Relaxed structures from a DFT study of C substituting for Si at the coincidence interface of tetragonal MoSi2(110) with TiN(001)

They can include metastable forms and reference structures, such as a clean host or a free molecule. Learned potentials proposed many of the starting structures, and made any amorphous part.

A periodic cell (CMo36N48Si71Ti48), relaxed in r2SCAN with the first 42 atoms held:
204
Lattice="9.0347 0 0 -2.2909 11.755 0 0 0 22.8702" pbc="T T T"
N 0.234 2.967 19.016
N 0.354 5.9 19.038
N 3.402 5.889 19.049
N 6.381 5.885 19.012
N 0.542 8.801 19.038
N 3.549 8.817 19.012
N 6.528 8.812 19.049
N 0.661 11.735 19.016
Ti 1.741 4.432 19.087
Ti 7.868 4.49 19.138
Ti 1.939 7.335 19.089
Ti -1.043 7.367 19.089
Ti 2.062 10.212 19.138
Ti -0.845 10.27 19.087
N 3.169 2.986 19.243
N 6.285 2.974 19.232
Ti 4.832 4.366 19.161
Ti 5.098 10.336 19.161
N -2.274 11.716 19.243
N 3.646 11.728 19.232
Ti 4.453 1.367 19.298
Ti 7.768 1.58 19.298
Ti 4.965 7.351 19.362
Ti 1.593 1.473 19.489
Mo 2.753 3.388 21.63
Mo -1.858 11.313 21.63
Si 2.808 0.728 21.701
Si 0.378 2.219 21.701
Mo 7.155 3.436 21.716
Si 0.463 4.779 21.66
Si 2.681 6.054 21.713
Si 7.207 6.079 21.724
Si 2.723 8.623 21.724
Si 7.25 8.648 21.713
Si 0.433 9.923 21.66
Mo 2.775 11.266 21.716
Si 7.232 0.849 21.844
Si 4.989 2.098 21.844
Si 4.942 4.861 21.774
Si 4.988 9.841 21.774
Mo 0.448 7.351 21.876
Mo 4.965 7.351 21.97
Si 6.11 0.133 1.123
Si 1.587 0.152 1.065
Mo 3.845 1.45 1.099
Mo 8.387 1.478 1.098
Si 1.612 2.776 1.067
Si 6.122 2.795 1.126
Si -0.687 4.088 1.078
Si 3.821 4.065 1.078
Mo 1.583 5.353 1.134
Si -0.67 6.69 1.124
Si 1.576 7.991 1.123
Mo -0.675 9.328 1.133
Si 1.593 10.595 1.076
Si 6.12 10.618 1.075
Mo 6.106 5.354 1.165
Si 3.826 6.691 1.171
Si 6.116 7.989 1.17
Mo 3.834 9.329 1.164
Si 2.741 0.804 3.373
Si 7.266 0.813 3.37
Si 0.468 2.108 3.375
Si 4.974 2.1 3.379
Mo 2.728 3.406 3.379
Mo 7.252 3.406 3.382
Si 0.477 4.725 3.377
Si 4.988 4.727 3.389
Si 2.704 6.015 3.399
Si 7.224 6.021 3.401
Mo 0.459 7.331 3.404
Mo 4.977 7.331 3.414
Si 2.726 8.642 3.393
Si 7.25 8.649 3.395
Si 0.441 9.941 3.376
Si 4.962 9.938 3.379
Mo -1.81 11.26 3.372
Mo 2.698 11.264 3.381
Si 1.601 0.135 5.629
Si 6.118 0.132 5.624
Mo 8.388 1.441 5.627
Mo 3.855 1.454 5.646
Si 1.618 2.76 5.64
Si 6.129 2.766 5.632
Si -0.663 4.06 5.628
Mo 3.841 9.29 5.647
Si 1.59 10.591 5.632
Si 6.115 10.599 5.633
Si 3.845 4.05 5.665
Mo 1.604 5.355 5.671
Mo 6.114 5.356 5.667
Si -0.649 6.679 5.666
Si 3.865 6.673 5.677
Si 1.581 7.97 5.659
Si 6.101 7.97 5.666
Mo -0.67 9.289 5.663
Si 2.749 0.775 7.921
Si 7.269 0.805 7.883
Si 0.451 2.091 7.85
Si 4.98 2.086 7.88
Mo 7.287 3.373 7.868
Si 0.493 4.719 7.928
Si 7.248 6.018 7.928
Mo 0.479 7.31 7.936
Mo 4.99 7.334 7.907
Si 2.725 8.619 7.925
Si 0.443 9.925 7.931
Si 4.979 9.914 7.881
Mo -1.807 11.268 7.917
Mo 2.695 11.261 7.873
Mo 2.727 3.369 7.971
Si 4.985 4.72 7.974
Si 2.737 5.99 7.991
Si 7.265 8.634 7.974
Si 6.126 0.089 10.012
Si 6.061 2.867 9.982
Mo 3.855 9.297 10.028
Si 1.384 2.617 10.057
Si -0.715 4.104 10.114
Mo 6.17 5.373 10.06
Si 1.648 10.533 10.128
Si 6.088 10.591 10.114
Si 1.535 0.165 10.183
Mo 3.907 1.467 10.178
Mo 8.267 1.472 10.214
Mo 1.702 5.173 10.226
Si -0.644 6.661 10.219
Si 3.866 6.729 10.187
Si 6.121 7.915 10.217
Mo -0.638 9.337 10.179
C 3.049 3.416 10.31
Si 1.581 7.934 10.255
Ti 0.609 11.708 12.435
Ti 3.172 3.005 12.477
N 4.538 1.47 12.579
N 7.669 1.516 12.603
Ti 6.295 3.064 12.581
Ti 3.585 11.671 12.627
Ti 0.218 2.987 12.704
N 1.777 4.506 12.668
Ti 6.419 5.988 12.744
Ti 3.508 8.759 12.733
Ti 6.515 8.861 12.707
N -0.897 10.221 12.743
Ti -2.265 11.753 12.66
N 1.616 1.508 12.806
N 4.768 4.403 12.784
N 7.83 4.452 12.807
Ti 0.34 5.915 12.824
Ti 3.413 5.896 12.758
N 1.969 7.374 12.834
Ti 0.536 8.81 12.839
N 2.079 10.278 12.822
N 5.129 10.34 12.829
N -1.086 7.364 12.856
N 4.958 7.372 12.893
N 2.996 0.022 14.83
N 6.006 0.037 14.833
N 9.025 0.026 14.835
Ti 1.623 1.49 14.796
Ti 4.597 1.502 14.811
Ti 7.592 1.469 14.795
N 0.186 2.945 14.819
N 6.203 2.939 14.826
N 3.192 2.955 14.832
Ti 4.798 4.397 14.849
Ti 1.802 4.414 14.878
Ti 7.762 4.392 14.865
N 0.36 5.886 14.858
N 3.38 5.882 14.857
N 6.372 5.878 14.857
Ti -1.077 7.36 14.907
Ti 1.965 7.371 14.908
Ti 4.961 7.362 14.878
N 0.528 8.834 14.867
N 3.543 8.849 14.854
N 6.548 8.849 14.856
Ti -0.9 10.308 14.892
Ti 2.141 10.347 14.864
Ti 5.116 10.32 14.864
Ti -0.002 0.037 17.006
Ti 6.001 0.03 17.034
Ti 3.01 0.057 17.012
N 1.593 1.48 17.006
N 4.601 1.486 17.046
N 7.614 1.476 17.044
Ti 0.181 2.916 16.982
Ti 3.182 2.923 17.024
Ti 6.207 2.921 17.041
N 1.789 4.413 17
N 4.79 4.391 17.038
N 7.802 4.405 17.021
Ti 0.364 5.879 16.961
Ti 3.411 5.893 17.002
Ti 6.37 5.895 17.008
N 1.955 7.349 17.016
N -1.065 7.364 17.017
N 4.964 7.357 17.025
Ti 0.53 8.837 16.96
Ti 3.56 8.82 17.009
Ti 6.506 8.812 17.021
N -0.895 10.305 17.008
N 2.121 10.309 17.025
N 5.137 10.32 17.046

A periodic cell (CMo36N48Si71Ti48), relaxed in r2SCAN with the first 42 atoms held:
204
Lattice="9.0347 0 0 -2.2909 11.755 0 0 0 22.8702" pbc="T T T"
N 0.234 2.967 19.016
N 0.354 5.9 19.038
N 3.402 5.889 19.049
N 6.381 5.885 19.012
N 0.542 8.801 19.038
N 3.549 8.817 19.012
N 6.528 8.812 19.049
N 0.661 11.735 19.016
Ti 1.741 4.432 19.087
Ti 7.868 4.49 19.138
Ti 1.939 7.335 19.089
Ti -1.043 7.367 19.089
Ti 2.062 10.212 19.138
Ti -0.845 10.27 19.087
N 3.169 2.986 19.243
N 6.285 2.974 19.232
Ti 4.832 4.366 19.161
Ti 5.098 10.336 19.161
N -2.274 11.716 19.243
N 3.646 11.728 19.232
Ti 4.453 1.367 19.298
Ti 7.768 1.58 19.298
Ti 4.965 7.351 19.362
Ti 1.593 1.473 19.489
Mo 2.753 3.388 21.63
Mo -1.858 11.313 21.63
Si 2.808 0.728 21.701
Si 0.378 2.219 21.701
Mo 7.155 3.436 21.716
Si 0.463 4.779 21.66
Si 2.681 6.054 21.713
Si 7.207 6.079 21.724
Si 2.723 8.623 21.724
Si 7.25 8.648 21.713
Si 0.433 9.923 21.66
Mo 2.775 11.266 21.716
Si 7.232 0.849 21.844
Si 4.989 2.098 21.844
Si 4.942 4.861 21.774
Si 4.988 9.841 21.774
Mo 0.448 7.351 21.876
Mo 4.965 7.351 21.97
Si 1.605 0.133 1.066
Si 6.13 0.114 1.123
Mo 3.865 1.43 1.095
Mo 8.407 1.458 1.095
Si 1.629 2.757 1.065
Si 6.142 2.776 1.125
Si 3.84 4.046 1.075
Si -0.666 4.07 1.078
Mo 1.602 5.334 1.128
Si -0.65 6.671 1.123
Si 1.596 7.972 1.123
Mo -0.657 9.311 1.131
Si 1.612 10.576 1.075
Si 6.139 10.599 1.075
Mo 6.127 5.336 1.158
Si 3.845 6.671 1.171
Si 6.136 7.971 1.167
Mo 3.854 9.31 1.161
Si 2.775 0.767 3.368
Si 7.303 0.778 3.372
Si 0.504 2.073 3.374
Si 5.012 2.062 3.373
Mo 2.764 3.37 3.367
Mo 7.29 3.37 3.378
Si 0.513 4.688 3.381
Si 5.027 4.692 3.378
Si 2.737 5.977 3.399
Si 7.266 5.987 3.393
Mo 0.496 7.296 3.395
Mo 5.013 7.295 3.406
Si 2.763 8.607 3.392
Si 7.287 8.613 3.392
Si 0.478 9.905 3.372
Si 5 9.902 3.378
Mo -1.776 11.227 3.369
Mo 2.736 11.226 3.375
Si 1.655 0.083 5.632
Si 6.17 0.075 5.618
Mo 3.906 1.397 5.623
Mo 8.441 1.395 5.634
Si 1.665 2.708 5.637
Si 6.189 2.712 5.63
Si 3.897 4 5.626
Mo 6.174 5.305 5.644
Mo -0.615 9.236 5.648
Mo 3.9 9.234 5.645
Si 1.642 10.537 5.628
Si 6.171 10.543 5.637
Si -0.61 4.006 5.651
Mo 1.655 5.299 5.666
Si -0.59 6.623 5.668
Si 3.92 6.624 5.664
Si 1.638 7.917 5.653
Si 6.157 7.918 5.659
Si 5.019 1.994 7.81
Si 2.813 0.71 7.931
Si 7.341 0.717 7.855
Si 0.53 2.042 7.907
Mo 2.811 3.312 7.917
Mo 7.325 3.298 7.895
Si 5.073 4.656 7.88
Si 7.349 5.921 7.929
Mo 0.561 7.24 7.904
Mo 5.078 7.24 7.906
Si 2.808 8.554 7.933
Si 5.058 9.838 7.902
Si 0.525 9.853 7.916
Mo -1.736 11.194 7.906
Mo 2.766 11.194 7.87
Si 0.567 4.646 8.017
Si 2.793 5.937 7.964
Si 7.337 8.556 7.952
Si 6.05 2.587 9.913
Mo 6.273 5.158 10.037
Si 3.956 11.733 10.014
Mo 8.371 1.425 10.098
Si 1.677 2.624 10.1
Si 3.975 3.976 10.095
Mo -0.529 9.213 10.095
Mo 3.951 9.217 10.053
Si 1.719 10.443 10.145
Si 1.594 0.108 10.175
Si -0.479 6.556 10.195
Si 3.973 6.591 10.172
Si 6.268 7.733 10.193
Si 6.2 10.513 10.157
Mo 3.978 1.34 10.254
Mo 1.804 5.213 10.295
Si 1.689 7.875 10.266
C 7.607 3.478 10.39
Ti 0.164 3.088 12.183
Ti 6.463 8.923 12.446
Ti 0.587 11.705 12.481
N 4.465 1.443 12.588
N 7.637 1.546 12.61
Ti 3.068 2.968 12.59
N 1.723 4.544 12.602
Ti 3.546 11.688 12.607
Ti -0.001 0.074 12.719
Ti 6.351 3.119 12.658
Ti 6.376 6.045 12.716
N 1.517 1.56 12.803
N 4.76 4.43 12.787
Ti 0.284 5.925 12.804
Ti 3.362 5.9 12.787
N 1.934 7.413 12.835
Ti 0.457 8.827 12.813
Ti 3.466 8.787 12.767
N -0.955 10.284 12.833
N 2.045 10.291 12.801
N 7.834 4.499 12.865
N -1.137 7.414 12.857
N 4.924 7.388 12.868
N 5.093 10.366 12.864
N 2.96 0.043 14.823
N 5.986 0.054 14.835
Ti 1.565 1.522 14.785
Ti 4.557 1.498 14.772
Ti 7.588 1.509 14.827
N 3.159 2.967 14.805
N 6.178 2.958 14.815
Ti 4.784 4.415 14.837
N 3.346 5.891 14.849
Ti 5.103 10.33 14.849
N 8.997 0.048 14.853
N 0.161 2.973 14.884
Ti 1.736 4.41 14.872
Ti 7.775 4.423 14.864
N 0.332 5.915 14.856
N 6.353 5.898 14.853
Ti -1.118 7.391 14.908
Ti 1.931 7.38 14.9
Ti 4.949 7.4 14.864
N 0.499 8.851 14.86
N 3.518 8.863 14.855
N 6.519 8.869 14.883
Ti -0.931 10.32 14.878
Ti 2.112 10.355 14.872
Ti 5.995 0.047 17.045
Ti 9.02 0.042 16.999
Ti 3.001 0.067 17.012
N 1.581 1.488 17.006
N 4.586 1.493 17.032
Ti 0.159 2.908 17.017
Ti 3.173 2.933 17.002
Ti 6.194 2.934 17.012
N 1.773 4.42 16.99
N 4.777 4.404 17.036
N 7.793 4.415 17.029
Ti 0.352 5.886 16.96
Ti 3.403 5.906 16.993
Ti 6.35 5.908 17.007
N -1.08 7.372 17.016
N 1.94 7.356 17.013
N 4.954 7.365 17.023
Ti 0.516 8.842 16.964
Ti 3.547 8.828 17
Ti 6.49 8.821 17.042
N -0.909 10.312 17.02
N 2.109 10.318 17.024
N 7.602 1.485 17.059
N 5.121 10.327 17.051

A periodic cell (CMo36N48Si71Ti48), relaxed in r2SCAN with the first 42 atoms held:
204
Lattice="9.0347 0 0 -2.2909 11.755 0 0 0 22.8702" pbc="T T T"
N 0.234 2.967 19.016
N 0.354 5.9 19.038
N 3.402 5.889 19.049
N 6.381 5.885 19.012
N 0.542 8.801 19.038
N 3.549 8.817 19.012
N 6.528 8.812 19.049
N 0.661 11.735 19.016
Ti 1.741 4.432 19.087
Ti 7.868 4.49 19.138
Ti 1.939 7.335 19.089
Ti -1.043 7.367 19.089
Ti 2.062 10.212 19.138
Ti -0.845 10.27 19.087
N 3.169 2.986 19.243
N 6.285 2.974 19.232
Ti 4.832 4.366 19.161
Ti 5.098 10.336 19.161
N -2.274 11.716 19.243
N 3.646 11.728 19.232
Ti 4.453 1.367 19.298
Ti 7.768 1.58 19.298
Ti 4.965 7.351 19.362
Ti 1.593 1.473 19.489
Mo 2.753 3.388 21.63
Mo -1.858 11.313 21.63
Si 2.808 0.728 21.701
Si 0.378 2.219 21.701
Mo 7.155 3.436 21.716
Si 0.463 4.779 21.66
Si 2.681 6.054 21.713
Si 7.207 6.079 21.724
Si 2.723 8.623 21.724
Si 7.25 8.648 21.713
Si 0.433 9.923 21.66
Mo 2.775 11.266 21.716
Si 7.232 0.849 21.844
Si 4.989 2.098 21.844
Si 4.942 4.861 21.774
Si 4.988 9.841 21.774
Mo 0.448 7.351 21.876
Mo 4.965 7.351 21.97
Si 6.11 0.142 1.126
Si 1.586 0.161 1.067
Mo 3.844 1.458 1.099
Mo 8.385 1.488 1.1
Si 1.612 2.785 1.075
Si 6.119 2.803 1.129
Si -0.688 4.096 1.079
Si 3.82 4.072 1.083
Mo 1.582 5.361 1.135
Si -0.669 6.698 1.124
Si 1.577 7.999 1.12
Mo -0.676 9.337 1.13
Si 1.593 10.603 1.078
Si 6.12 10.627 1.075
Mo 6.104 5.361 1.168
Si 3.826 6.697 1.173
Si 6.116 7.997 1.169
Mo 3.837 9.334 1.164
Si 2.74 0.818 3.38
Si 7.263 0.828 3.379
Si 0.465 2.122 3.378
Si 4.97 2.115 3.388
Mo 2.728 3.422 3.386
Mo 7.244 3.43 3.391
Si 0.477 4.737 3.382
Si 4.981 4.737 3.4
Si 2.705 6.025 3.405
Si 7.228 6.037 3.391
Mo 4.983 7.337 3.421
Mo 0.459 7.35 3.396
Si 2.726 8.658 3.393
Si 7.251 8.668 3.391
Si 0.443 9.957 3.374
Si 4.963 9.955 3.38
Mo -1.811 11.274 3.371
Mo 2.7 11.274 3.376
Si 1.598 0.158 5.637
Si 6.114 0.159 5.631
Mo 3.853 1.464 5.633
Mo 8.381 1.462 5.632
Si 1.608 2.769 5.635
Si 6.119 2.778 5.638
Si -0.66 4.068 5.633
Si -0.629 6.707 5.629
Mo 3.847 9.313 5.644
Si 1.591 10.615 5.633
Si 6.115 10.627 5.636
Si 3.845 4.069 5.742
Mo 1.592 5.382 5.653
Mo 6.112 5.381 5.739
Si 3.853 6.698 5.674
Si 1.592 7.99 5.66
Si 6.1 8.009 5.658
Mo -0.666 9.308 5.66
Si 2.748 0.8 7.924
Si 7.264 0.847 7.884
Si 0.443 2.123 7.929
Si 4.93 2.177 7.889
Mo 2.635 3.342 7.926
Mo 7.256 3.404 7.873
Si 0.501 4.72 7.938
C 5.7 5.192 7.86
Si 7.409 6.129 7.874
Mo 0.512 7.346 7.932
Mo 5.004 7.34 7.894
Si 2.752 8.636 7.925
Si 4.988 9.938 7.883
Si 0.451 9.954 7.928
Mo -1.805 11.285 7.922
Mo 2.698 11.294 7.878
Si 2.78 5.938 7.981
Si 7.265 8.679 7.971
Mo 6.112 5.366 9.839
Si 3.891 4.086 9.936
Si 6.158 0.094 10.012
Si 6.075 2.832 10.007
Mo 3.869 9.309 10.034
Si -0.738 4.125 10.117
Si 1.662 10.552 10.12
Si 6.097 10.615 10.111
Si 1.554 0.219 10.169
Mo 3.929 1.415 10.245
Mo 8.295 1.497 10.227
Si 1.654 2.684 10.182
Mo 1.586 5.29 10.24
Si -0.626 6.712 10.239
Si 3.853 6.717 10.217
Si 6.137 7.905 10.211
Si 1.602 7.975 10.243
Mo -0.641 9.366 10.194
Ti 0.273 3.014 12.451
Ti 0.611 11.694 12.476
Ti 0.049 0.014 12.627
N 4.519 1.43 12.585
N 7.688 1.519 12.588
Ti 3.125 2.946 12.578
Ti 6.345 3.059 12.642
Ti 3.558 11.633 12.618
N 1.784 4.513 12.681
Ti 3.38 5.854 12.746
Ti 3.498 8.726 12.746
Ti 6.5 8.851 12.652
N -0.902 10.199 12.707
N 1.587 1.479 12.832
N 4.78 4.393 12.8
N 7.832 4.446 12.8
Ti 0.327 5.902 12.83
Ti 6.389 5.975 12.766
Ti 0.531 8.798 12.836
N 2.068 10.254 12.81
N 5.124 10.327 12.827
N -1.099 7.345 12.851
N 4.952 7.349 12.875
N 1.96 7.361 12.851
N 2.987 0.01 14.825
N 6.007 0.025 14.829
N 9.023 0.012 14.826
Ti 1.587 1.474 14.801
Ti 4.594 1.48 14.786
Ti 7.612 1.47 14.79
N 0.185 2.939 14.827
N 3.184 2.937 14.816
N 6.198 2.922 14.82
N 6.373 5.869 14.844
N 3.539 8.835 14.849
N 6.542 8.837 14.848
Ti 5.12 10.315 14.85
Ti 1.779 4.394 14.887
Ti 4.799 4.387 14.86
Ti 7.78 4.381 14.86
N 0.354 5.879 14.863
N 3.371 5.867 14.854
Ti -1.088 7.35 14.904
Ti 1.955 7.353 14.911
Ti 4.957 7.354 14.871
N 0.521 8.822 14.865
Ti -0.907 10.299 14.885
Ti 2.139 10.325 14.867
Ti 3.008 0.047 17.011
Ti 6.006 0.031 17.03
Ti 9.023 0.021 17.006
N 1.59 1.474 17.002
N 4.598 1.478 17.039
N 7.615 1.47 17.042
Ti 0.171 2.899 17.013
Ti 3.19 2.924 17.015
Ti 6.208 2.918 17.014
N 1.783 4.404 16.998
N 4.788 4.387 17.041
N 7.805 4.398 17.021
Ti 0.358 5.869 16.96
Ti 3.41 5.889 17.01
Ti 6.357 5.886 16.995
N 1.954 7.344 17.016
N -1.068 7.359 17.015
N 4.962 7.353 17.024
Ti 0.527 8.832 16.96
Ti 3.565 8.816 17.002
Ti 6.509 8.812 17.024
N -0.898 10.297 17.002
N 2.118 10.304 17.022
N 5.134 10.313 17.041

A slab (CMo36N48Si71Ti48), relaxed in r2SCAN with the first 42 atoms held:
204
Lattice="9.0347 0 0 -2.2909 11.755 0 0 0 33.37" pbc="T T F"
N 0.235 2.967 12.846
N 6.382 5.885 12.843
N 3.549 8.816 12.843
N 0.661 11.734 12.846
Ti 1.741 4.432 12.917
N 0.354 5.9 12.868
N 3.402 5.889 12.88
Ti 1.939 7.334 12.92
Ti -1.043 7.367 12.92
N 0.542 8.801 12.868
N 6.528 8.812 12.88
Ti -0.845 10.269 12.917
Ti 4.832 4.366 12.992
Ti 7.868 4.489 12.969
Ti 2.062 10.212 12.969
Ti 5.098 10.335 12.992
Ti 4.453 1.366 13.128
Ti 7.769 1.58 13.128
N 3.169 2.985 13.073
N 6.285 2.974 13.062
N -2.274 11.716 13.073
N 3.646 11.727 13.062
Ti 4.965 7.35 13.192
Ti 1.593 1.473 13.319
Si 2.808 0.728 15.532
Si 0.379 2.218 15.532
Mo 2.753 3.388 15.46
Mo 7.155 3.435 15.546
Si 0.463 4.778 15.491
Si 2.681 6.053 15.543
Si 7.25 8.648 15.543
Si 0.433 9.923 15.491
Mo -1.858 11.313 15.46
Mo 2.775 11.266 15.546
Si 4.943 4.86 15.604
Si 7.207 6.079 15.554
Si 2.724 8.622 15.554
Si 4.988 9.841 15.604
Si 7.232 0.849 15.675
Si 4.99 2.097 15.675
Mo 0.448 7.35 15.706
Mo 4.965 7.35 15.801
N 1.593 1.473 6.526
N 1.776 4.408 6.538
N 4.787 4.405 6.546
N 7.796 4.406 6.53
N -1.058 7.349 6.527
N 1.954 7.352 6.527
N 4.965 7.351 6.494
N -0.88 10.293 6.538
N 2.135 10.295 6.53
N 5.143 10.296 6.546
N 4.609 1.474 6.563
N 7.612 1.472 6.563
Ti 3.01 0.012 6.715
Ti 6.024 0.009 6.737
Ti 9.03 0.007 6.733
Ti 0.177 2.934 6.715
Ti 3.191 2.939 6.733
Ti 6.197 2.937 6.737
Ti 0.357 5.873 6.689
Ti 3.376 5.879 6.695
Ti 6.377 5.875 6.691
Ti 0.539 8.828 6.689
Ti 3.553 8.826 6.691
Ti 6.555 8.822 6.695
N -0.002 0.009 8.731
N 3.007 0.005 8.704
N 6.019 0.007 8.74
Ti 1.593 1.473 8.709
N 0.179 2.941 8.704
N 3.188 2.937 8.731
N 6.202 2.939 8.74
Ti 1.784 4.413 8.734
Ti 4.787 4.408 8.745
Ti 7.793 4.405 8.713
N 0.357 5.878 8.665
N 3.376 5.879 8.685
N 6.379 5.879 8.68
Ti 1.952 7.344 8.713
Ti -1.057 7.357 8.714
Ti 4.965 7.35 8.668
N 0.538 8.823 8.665
N 3.551 8.822 8.68
N 6.554 8.822 8.685
Ti -0.888 10.288 8.734
Ti 2.138 10.296 8.713
Ti 5.143 10.293 8.745
Ti 4.612 1.475 8.763
Ti 7.61 1.471 8.762
Ti 0.01 0.03 10.844
Ti 3.003 0.033 10.815
Ti 0.184 2.913 10.815
Ti 3.177 2.916 10.844
Ti 0.354 5.874 10.782
Ti 3.424 5.909 10.82
Ti 6.372 5.891 10.813
N 1.954 7.344 10.835
N -1.058 7.357 10.836
N 4.965 7.351 10.835
Ti 0.542 8.827 10.782
Ti 3.558 8.81 10.813
Ti 6.507 8.791 10.821
Ti 5.998 0.01 10.877
N 1.593 1.473 10.878
N 4.605 1.479 10.937
N 7.617 1.467 10.937
Ti 6.223 2.936 10.877
N 1.788 4.415 10.852
N 4.79 4.394 10.89
N 7.801 4.41 10.863
N -0.892 10.287 10.852
N 2.129 10.292 10.863
N 5.14 10.307 10.889
Si 6.105 0.144 17.831
Si 1.581 0.164 17.771
Mo 3.839 1.458 17.798
Mo 8.38 1.486 17.798
Si 1.603 2.781 17.771
Si 6.114 2.801 17.831
Si -0.693 4.095 17.78
Si 3.815 4.072 17.779
Mo 1.576 5.36 17.828
Si -0.676 6.698 17.823
Si 1.57 8.002 17.823
Mo -0.682 9.34 17.828
Si 1.586 10.605 17.78
Si 6.113 10.628 17.78
Mo 6.101 5.362 17.86
Si 3.818 6.699 17.869
Si 6.112 8.001 17.87
Mo 3.828 9.338 17.86
Si 2.729 0.821 20.088
Si 7.249 0.828 20.087
Si 0.453 2.124 20.085
Si 4.964 2.115 20.092
Mo 2.715 3.419 20.071
Mo 7.235 3.421 20.083
Si 0.458 4.738 20.077
Si 4.974 4.738 20.083
Si 2.692 6.032 20.089
Si 7.216 6.037 20.093
Mo 4.965 7.349 20.1
Mo 0.446 7.351 20.087
Si 2.712 8.661 20.093
Si 7.236 8.669 20.094
Si 0.432 9.962 20.08
Si 4.953 9.959 20.084
Mo -1.824 11.28 20.072
Mo 2.688 11.278 20.082
Si 1.583 0.165 22.348
Mo 8.362 1.473 22.342
Si 1.593 2.78 22.341
Si 3.834 4.075 22.348
Mo 1.582 5.392 22.331
Mo 6.099 5.383 22.343
Si -0.672 6.704 22.344
Si 3.847 6.697 22.349
Si 1.569 8.002 22.348
Mo -0.69 9.315 22.342
Mo 3.833 9.307 22.342
Si 6.087 10.623 22.346
Si 6.1 0.161 22.354
Mo 3.848 1.473 22.353
Si 6.106 2.777 22.365
Si -0.683 4.079 22.354
Si 6.088 7.999 22.354
Si 1.572 10.619 22.352
Si 2.719 0.821 24.635
Si 7.216 0.827 24.637
Si 0.446 2.124 24.616
Mo 2.696 3.44 24.577
Mo 7.24 3.437 24.597
Si 4.977 4.712 24.631
Si 0.485 4.762 24.596
Si 2.711 6.042 24.609
Si 7.226 6.04 24.611
Mo 4.98 7.332 24.59
Mo 0.449 7.357 24.579
Si 2.727 8.66 24.627
Si 7.232 8.668 24.638
Si 0.417 9.96 24.634
Si 4.948 9.951 24.636
Mo 2.686 11.245 24.586
Mo -1.841 11.277 24.587
Si 4.94 2.102 24.695
Mo 6.171 5.239 26.744
Mo 3.756 1.419 26.809
Mo 8.258 1.603 26.752
Mo 1.638 5.441 26.767
Si 1.575 8.01 26.837
Mo -0.695 9.331 26.786
Mo 3.859 9.278 26.779
Si 6.027 0.139 26.921
Si 1.512 0.191 26.863
Si 1.628 2.805 26.871
C 6.991 3.297 26.871
Si 3.83 4.01 26.89
Si -0.443 4.222 26.872
Si 3.945 6.659 26.87
Si -0.631 6.766 26.864
Si 6.082 7.93 26.884
Si 1.613 10.587 26.86
Si 6.099 10.699 26.879
